[DFT (r2SCAN)] LaGa [Pm-3m]: volume per atom = 26.9 Å3/atom
[DFT (r2SCAN)] lanthanum tantalum oxynitride (LaTaON2) [No. 26]: volume per atom = 13.3 Å3/atom
[DFT (r2SCAN)] Ta3W13 [Amm2]: volume per atom = 16.2 Å3/atom
[r²SCAN+rVV10] PdSeICl [P-1]: volume per atom = 26.7 Å3/atom